First-principles data

Crystal	Symmetry	Case	Theory	Remark	Result
BeHg3Se2Te2	Cmm2	-	r2SCAN meta-GGA	-	density 7.354 g/cm³; mean distance to the nearest neighbour 2.488 Å; lattice constant a 8.661 Å; lattice constant b 8.777 Å; lattice constant c 6.083 Å; mean distance from the Be site to its 4 nearest neighbours 2.381 Å
In3Al2As5	R3m	fixed In3Al2P5 cell	DD-r²SCANH	-	theoretical band gap 1.6 eV
Mg4SSeTe2	R3m	-	MACE-MPA-0 (machine-learned potential)	-	elastic constant C44 12.79 GPa; Poisson's ratio (Hill average) 0.346; longitudinal speed of sound in a polycrystal 4.534 km/s; transverse speed of sound in a polycrystal 2.200 km/s; elastic Debye temperature 237.8 K
BaSrMgB2S6	Cm	-	DFT (PBEsol)	without LO-TO splitting	highest zone-center phonon 860 cm-1
Nb3Mo5	C2	-	PET-OMAD-S (machine-learned potential)	without LO-TO splitting	highest zone-center phonon 258 cm-1
Ga3AlP4	Pmm2	on the lattice of Ga3AlAs4	HSE06 hybrid DFT	-	theoretical band gap 2.1 eV
GdGa3O6	R3	-	r2SCAN meta-GGA	-	longitudinal speed of sound in a polycrystal 6.290 km/s; transverse speed of sound in a polycrystal 3.212 km/s; elastic Debye temperature 486.1 K
Pd2AuIn	P4/mmm	-	PBEsol+DMFT	-	largest lasting moment of a d shell in the paramagnet 0.000 μB; largest instantaneous moment of a d shell 0.666 μB; mass enhancement of the quasiparticles 1.015
monoclinic wolframite ScNbO4	-	-	DFT (PBEsol)	-	bulk modulus 174 GPa
TiPd3Si8	Pm-3m	-	AM05	-	density of states within about 0.4 eV of the Fermi level 0.406 states/eV per atom
Ti2Ni3	C2/m	-	DFT (PBEsol)	-	bulk modulus 182 GPa
BaIrCoB2	I-4m2	-	HSEsol	-	volume 16 Å³/atom